Q: What does r²SCAN+rVV10 give for butylsilane adsorbed on SiOCH model surface of methylated a-SiO₂ (2.8 Si-CH₃/nm², 1.4 OH/nm²) (surface cell area 1.45 nm²) (remark: not checked against measurements; one patch of a glass that a learned potential made; the slab may have a lower form)?
A: The molecular adsorption energy, E(surface + molecule) − E(surface) − E(molecule) is -0.60 eV.